clean (100) surface of tungsten, one impact of a neutral 25 eV He atom, incident along the normal, on a line that passes 0.19 Å from W 1.5 Å below the top and 0.21 Å from W 4.7 Å below the top, slab at 0 K | r2SCAN molecular dynamics (remark: not checked against measurements; one trajectory, not a mean) | N_broken (slab bonds, final) 0.00
clean (111) surface of platinum, one impact of a neutral 6.8 eV Xe atom, incident at 30° from the normal, on a line that passes 0.53 Å from Pt at the top and 0.58 Å from Pt 2.3 Å below the top, slab at 0 K | r2SCAN molecular dynamics (remark: not checked against measurements; one trajectory, not a mean) | N_broken (slab bonds, final) 0.00